Computed values

Within r2SCAN+rVV10, ZrGeSb (space group #129) is found to have a bulk modulus B_0 of 109 GPa.
Within r²SCAN, ScTi4N5 (space group #71) is found to have a bulk modulus B_0 of 277 GPa.
Within GGA-PBEsol, NbSn2 (space group #70) is found to have a bulk modulus B_0 of 109 GPa.
Within r²SCAN, YCu6Ge2 (space group P4/mmm) is found to have a bulk modulus B_0 of 123 GPa.